compound & case & theory & remark & quadrupole coupling C_Q of ¹⁷O [MHz] & field-gradient asymmetry η \\
\hline
amorphous InGaZnO4 & O atom (bonded to 2 Ga and 2 Zn; 2.68 Å from the defect) at an O vacancy holding one H (charge +1; as H on metal; the missing O was bonded to 2 Ga and 1 Zn; nearest metals Zn at 2.2 Å, Ga at 2.2 Å, Ga at 2.4 Å, Zn at 2.8 Å and Ga at 3.2 Å) & r2SCAN meta-GGA & such values missed their lab check; a learned potential made the glass & -2.92 & 0.56 \\